DFT results

Crystal & Space group & Case & Functional & Remark & Result & experiment \\
\hline
CuAu-ordered AlGaN2 & - & - & DFT-PBE & - & calculated bandgap energy 2.6 eV & - \\
ClF2Na3 & Immm & Imm2 ordering & DFT-PBEsol & - & cell volume per atom 16 A^3/atom & - \\
β-molybdenum digermanide & - & shear strain of +3.6% between the [100] and [001] directions & DFT (LDA) & - & calculated bandgap energy 0.0 eV & unstrained MoGe2 (phase not stated): band gap = 0 eV (metallic, no gap) \\
CaO6SrTa2 & Imm2 & - & SevenNet-l3i5 (machine-learned potential) & - & E_f -2.8 eV atom⁻¹ & - \\
CuNiSn2 & P-3m1 & - & DFT-PBEsol & - & electronic density of states near the Fermi level (within about 0.2 eV) 0.389 states/eV per atom; ⟨v_F⟩ 8.693 10⁵ m/s & - \\
TiVGe4 & F222 & - & revPBE & - & B_0 105 GPa & - \\
stannous oxide & Pmn2_1 & shear strain of +1.8% between the [001] and [100] directions & PBE+D3(BJ) & - & lowest optical phonon frequency at Γ (imaginary shown as negative) 95.68 cm^-1; mean electronic dielectric constant ε_∞ 7.475 & - \\
Cd3SnSe3Te & P3m1 & on the lattice of Cd3ZnSe3Te & DFT-r2SCAN & without LO-TO splitting & highest phonon wavenumber at q = 0 (without LO–TO splitting) 217 cm^-1 & - \\
Li2FeCoO4 & I-4m2 & - & DFT-HSE06 & - & max. atomic spin moment m_s 3.940 μB & - \\
NbS4W & P-6m2 & - & GFN1-xTB (tight binding) & - & electronic density of states near the Fermi level (within about 0.2 eV) 0.740 states/eV per atom & - \\
CoMo6Pt & Pm-3 & - & MACE-MPA-0 (machine-learned potential) & - & cell volume per atom 15 A^3/atom & - \\
La3N3O4Ti2 & I-4m2 & - & DFT-PBEsol & - & directionally averaged hole effective mass (harmonic mean) 0.569 m_0 & - \\
AlN2Sc & I4_1/amd & - & DFT-PBEsol & - & calculated bandgap energy 0.8 eV & - \\
GeSeSnTe & R3m & +1.5% isotropic strain within the (0001) plane & DFT-PBEsol & - & length of lattice vector a 4.240 Å; c-axis lattice parameter 20.55 Å; D_calc 6.196 g/cm3; ⟨d_NN⟩ 2.870 Å; shortest Ge nearest-neighbour distance 2.873 Å; distance from Ge to its farthest first-shell neighbor 2.988 Å & - \\
AgLi3Nd2 & R-3m & - & DFT-PBEsol & - & magnetic moment per atom 1.4 μB/atom & - \\
AlAs3Ga2 & Imm2 & +4.5% isotropic strain within the (001) plane & AM05 & - & E_strained − E_unstrained 29.22 meV atom⁻¹; mean in-plane normal stress in the tension-positive convention 4.343 GPa & - \\